First-principles data

DFT (PBEsol) gives F2 Nb1 O4 Ta1 (Pmmm, no. 47) (superlattice, 3/3 stacking) a mean atomic volume of 15 Å³/atom.
DFT (PBEsol) predicts that Ag1 Bi1 Li2 (F-43m, no. 216) has a ΔH_f of -0.4 eV/atom.